DFT results

Q: What does HSE06 give for Co$_{5}$Rh$_{4}$ in I4/mmm, tetragonal?
A: The D(E) averaged from about 0.2 eV below to about 0.2 eV above E$_{F}$ is 0.479 states/eV per atom, the spin polarization near the Fermi level is -56.54 % and the highest spin magnetic moment among all atomic sites is 2.206 μ_B.

Q: What does HSE06 give for an Ag-on-Ca substitution in cubic perovskite CaH$_{3}$Rb (site fraction 1/8)?
A: The calculated maximum gap around the Fermi energy is 1.984 eV, the calculated energy gap between occupied and unoccupied states is 0.000 eV, the net spin magnetic moment per cell is 1 μ_B and the highest spin magnetic moment among all atomic sites is 0.258 μ_B.

Task: estimate the GFN1-xTB (tight binding) result for a neutral S vacancy (next to 2 Mo and 1 Ti) in Ti2WMoS8 in Pmm2 (24-atom cell) (remark: doubtful: it relaxed to a cell whose proportions differ from the given one's by over 8%).
Answer: D(E) averaged from about 0.4 eV below to about 0.4 eV above E$_{F}$ 0.759 states/eV per atom

Task: estimate the r2SCAN+rVV10 result for an Au-on-Rh substitution in Al$_{3}$Mg$_{2}$Rh in R-3m, rhombohedral (site fraction 1/4) (remark: doubtful).
Answer: substitutional energy 1.40 eV

Task: estimate the r2SCAN result for Mg2Zn3SSe4 in R3m.
Answer: calculated bandgap energy 2.16 eV

Q: What does PBEsol give for a neutral Sn antisite on the Ir site (4-fold site) in BaGaIr$_{2}$Sn in P4/nmm, tetragonal (cell size N$_{atoms}$ = 30)?
A: The D(E) averaged from about 0.4 eV below to about 0.4 eV above E$_{F}$ is 0.554 states/eV per atom.

Task: estimate the r2SCAN result for AgAl$_{4}$Au$_{3}$O$_{8}$ in Imm2, orthorhombic.
Answer: ΔE$_{f}$ -2.17 eV/atom

Task: estimate the SOGGA result for the (110) surface of FeCoNi4 in Pmm2 (4.0 Å film).
Answer: vacuum work function 5.02 eV

Q: What does PBEsol give for the (100) surface of Si in P21/m (14.2 Å film, hydrogen-capped)?
A: The γ (relative to bulk and molecular H$_{2}$) is 0.140 J/m^2.

Task: estimate the PBEsol result for a P-on-Bi substitution (site 2 of 2) in Ba$_{8}$Bi$_{5}$Te in I-4, tetragonal (site fraction 1/10).
Answer: substitutional energy 0.10 eV

Q: What does PBEsol give for the (1 1 0) surface of CaO$_{6}$Ra$_{2}$Se in Fm-3m, cubic (11.7 Å thick)?
A: The E$_{vac}$ − E$_{VBM}$ is 4.99 eV.

Q: What does r2SCAN give for the (1 0 0) surface of Mg$_{2}$SSe in Pmmn, orthorhombic (9.4 Å thick)?
A: The surface energy γ is 0.95 J/m^2.